Computed values

Cu3P2 [P4_2/nmc, #137] | PBEsol | average volume per atom: 15 Å³/atom
NbSe6W2 [Cm, #8] | rev-vdW-DF2 | ΔH_f: -0.7 eV atom⁻¹
Ni2ScTi [P4/mmm, #123] | LDA | DOS within ~0.2 eV of E_F: 1.041 states/eV per atom | mean Fermi velocity ⟨v_F⟩: 3.166 10⁵ m/s
Hg2SSe3Zn2 [P-42_1m, #113] | SevenNet-0+D3(BJ) (machine-learned potential) | ΔH_f: -0.4 eV atom⁻¹
MgRh4Ga3 [R-3m], at 8 GPa | PBEsol | average volume per atom: 13 Å³/atom
AsB8P6Sb [Amm2, #38] | HSE06 | calculated bandgap: 1.7 eV
C2HfTa [R-3m, #166] | r2SCAN | DOS within ~0.2 eV of E_F: 0.268 states/eV per atom | mean Fermi velocity ⟨v_F⟩: 7.816 10⁵ m/s
Nb8Rh [I4/mmm, #139] | MACE-MPA-0 (machine-learned potential) | average volume per atom: 18 Å³/atom
hexagonal FeGe [P6/mmm] | PBEsol | DOS within ~0.2 eV of E_F: 0.789 states/eV per atom | spin polarisation near the Fermi level: -56.77 % | largest atomic spin magnetic moment: 1.347 μ_B | E_MCA (positive: easy axis, negative: easy plane): 0.041 meV per atom | K_u: 0.481 MJ/m³ | orbital magnetic moment μ_L of the most magnetic species: 0.044 μ_B; vs measured: ordered moment 1.67 μB (hexagonal, for Fe, 4.2 K)
Au2HfK2Te4 [C222, #21] | LDA (remark: doubtful: it includes the strain energy of another functional's geometry) | ΔH_f: -0.6 eV atom⁻¹
Au5CoNi2 [I4/mmm] | MS2 | DOS within ~0.2 eV of E_F: 0.434 states/eV per atom | spin polarisation near the Fermi level: -25.80 % | largest atomic spin magnetic moment: 2.075 μ_B
CCuNO [P2_1/m, #11], +1.5% biaxial strain in the (001) plane | rev-vdW-DF2 | average volume per atom: 14 Å³/atom
Zr3Co3Zn2Hg [Amm2], -4.5% biaxial strain in the (001) plane, other dimensions held | r2SCAN (remark: doubtful) | total energy per atom referenced to zero strain: 65.11 meV per atom | average in-plane stress (σ_xx + σ_yy)/2 (tensile > 0): -15.96 GPa
BCCo2Rh2Y4 [I4/mmm, #139], -1.5% uniaxial strain along [001] | HSE06 | total magnetic moment per atom: 0.3 Bohr magnetons per atom
CsSe3 [P-1, #2], on the lattice of CsS3 | r2SCANh | calculated bandgap: 1.1 eV
Ag4AuLa2Pd [P1, #1], P1 order with 33% unlike pairs | PBEsol | average volume per atom: 21 Å³/atom
YRu3AlSn [P63/mmc] | optPBE-vdW | ΔH_f: -0.2 eV atom⁻¹
Cs2InH5 [P4/mmm] | vdW-DF2 | ΔH_f: -0.1 eV atom⁻¹
Cu3FeHf4 [Pmmm, #47] | PBEsol | average volume per atom: 16 Å³/atom
Ba2FeNbO6 [Fm-3m, #225] | LDA (remark: doubtful: it includes the strain energy of another functional's geometry) | relative total energy (P4/mmm phase taken as zero): -1.82 meV per atom
Al3Co4Ru [P4mm, #99] | PBEsol | calculated bandgap: 0.0 eV
HgMgP4Pb2 [I-4, #82], on the lattice of MgHgSn2P4 | r2SCAN | shear modulus (VRH average): 25.21 GPa | Young's modulus (Voigt–Reuss–Hill average): 67.77 GPa | elastic constant C11: 93.21 GPa | elastic constant C12: 63.19 GPa | elastic constant C13: 62.47 GPa
Sr3RuO6 [C2/m], -0.5% uniaxial strain along [100] | PET-OMat-S (machine-learned potential) | average volume per atom: 15 Å³/atom
B2Ni3Pt2 [C2/m, #12], at 4.5 GPa | LDA | calculated bandgap: 0.0 eV